- reaction SiCH3* → CH3* + Si* on Si-terminated TiSi(210) (axes b < c < a): harmonic transition-state theory on r2SCAN+rVV10//rev-vdW-DF2 (remark: the same calculation in rev-vdW-DF2 missed its lab check on barriers) log10 of the forward rate constant in s⁻¹ (200 °C) 3.1, log10 of the forward rate constant in s⁻¹ (300 °C) 5.0, log10 of the forward rate constant in s⁻¹ (400 °C) 6.3, log10 of the backward rate constant in s⁻¹ (300 °C, per site at unit coverages) 7.3